crystal & space group & system & theory & remark & result \\
\hline
MgV5Ru6 & - & thin (001)-oriented layer, around 13 Å thick, {110} surface in the parent cubic setting, substitutional Os on the outermost Ru sites & HSE03 & - & mean density of states in a window of roughly ±0.2 eV centred on EF 0.557 states/eV per atom \\
(110) tetragonal Ti4AuIn3 surface & P4/mmm & 4.2 Å thick film & DFT (LDA) & - & mean density of states in a window of roughly ±0.2 eV centred on EF 2.017 states/eV per atom \\
(101) tetragonal Nb4MoGe3 surface & I4/mcm & 4.5 Å thick film & HISS & - & mean density of states in a window of roughly ±0.2 eV centred on EF 0.422 states/eV per atom \\
(100) monoclinic CaY3Zr2N6 surface & C2/m & 7.1 Å thick film & DFT (PBEsol) & - & mean density of states in a window of roughly ±0.2 eV centred on EF 0.165 states/eV per atom \\
In2CoNiSb2 & - & (11-20) film, about 9 Å thick ({110} on the underlying cubic axes) & optPBE-vdW & - & mean density of states in a window of roughly ±0.2 eV centred on EF 0.624 states/eV per atom \\
rhombohedral Ta2Nb5 & R-3m & - & DFT (r2SCAN) & - & mean density of states in a window of roughly ±0.2 eV centred on EF 1.353 states/eV per atom \\
(110) tetragonal Ba4CaAg surface & P4/mmm & 5.8 Å thick film & DFT (PBEsol) & - & mean density of states in a window of roughly ±0.2 eV centred on EF 1.409 states/eV per atom \\
Fe2Ir5Ni2 & - & (001) film, about 11 Å thick (on the ordered crystal's own axes) & vdW-DF-C09 & not the ground state & mean density of states in a window of roughly ±0.2 eV centred on EF 1.235 states/eV per atom; DOS spin polarization near EF 0.51 %; maximum local spin moment 2.853 Bohr magnetons \\
(110) tetragonal ScHf4Zn5 surface & P4/mmm & 9.2 Å thick film & DFT (r2SCAN) & - & mean density of states in a window of roughly ±0.2 eV centred on EF 0.798 states/eV per atom \\
HfMoAs & P-62m & (10-10) surface, 18.3 Å film & SOGGA & - & mean density of states in a window of roughly ±0.2 eV centred on EF 0.549 states/eV per atom \\
(100) tetragonal MoIr2Co surface & I4/mmm & 7.6 Å thick film & r2SCAN+rVV10 & - & mean density of states in a window of roughly ±0.2 eV centred on EF 0.905 states/eV per atom; DOS spin polarization near EF 0.91 %; maximum local spin moment 2.068 Bohr magnetons \\
rhombohedral CaRuGa2 & R-3m & - & hybrid DFT (HSE06) & - & mean density of states in a window of roughly ±0.2 eV centred on EF 0.374 states/eV per atom; average band velocity magnitude at EF 6.682 10⁵ m/s \\
(11-20) rhombohedral VMo2C2 surface & R-3m & 8.9 Å thick film & hybrid DFT (HSE06) & - & mean density of states in a window of roughly ±0.2 eV centred on EF 0.437 states/eV per atom \\
Mg6Sn5Bi & Immm & (001) surface, 7.2 Å film & DFT (LDA) & doubtful & mean density of states in a window of roughly ±0.2 eV centred on EF 0.477 states/eV per atom \\
(100) monoclinic Zr2Ti3Ge4 surface & P2_1/c & 13.0 Å thick film & hybrid DFT (HSE06) & - & mean density of states in a window of roughly ±0.2 eV centred on EF 0.511 states/eV per atom \\
(101) tetragonal HfTa4Nb5 surface & P4/mmm & 12.9 Å thick film & DFT (PBEsol) & - & mean density of states in a window of roughly ±0.2 eV centred on EF 1.245 states/eV per atom \\
(010) monoclinic Mg3Ag2Ga9 surface & C2/m & 9.6 Å thick film & HSE12 & doubtful & mean density of states in a window of roughly ±0.2 eV centred on EF 0.307 states/eV per atom \\
(110) cubic TiRhCoSn surface & F-43m & 4.4 Å thick film & DFT (PBEsol) & not the ground state & mean density of states in a window of roughly ±0.2 eV centred on EF 0.925 states/eV per atom; maximum local spin moment 0.000 Bohr magnetons \\
(110) tetragonal SrAg2Al2 surface & P4/nmm & 4.4 Å thick film & DFT (PBEsol) & doubtful & mean density of states in a window of roughly ±0.2 eV centred on EF 0.512 states/eV per atom \\
(100) orthorhombic Pt5Ag surface & Cmmm & 7.9 Å thick film & DFT (r2SCAN) & - & mean density of states in a window of roughly ±0.2 eV centred on EF 1.255 states/eV per atom \\
ZrTa8Nb2 & - & thin (001)-oriented layer, around 7 Å in thickness, indices relative to the ordered structure's axes & DFT (r2SCAN) & - & mean density of states in a window of roughly ±0.2 eV centred on EF 1.030 states/eV per atom \\
tetragonal Hf3Mn2Pd & P4/mmm & - & r2SCAN+rVV10 & - & mean density of states in a window of roughly ±0.2 eV centred on EF 0.386 states/eV per atom \\
(100) tetragonal BaAl2Ge2 surface & I4/mmm & 8.5 Å thick film & hybrid DFT (HSE06) & doubtful & mean density of states in a window of roughly ±0.2 eV centred on EF 0.335 states/eV per atom \\
tetragonal ScHfCu & P4/nmm & - & DFT (PBEsol) & - & mean density of states in a window of roughly ±0.2 eV centred on EF 1.247 states/eV per atom \\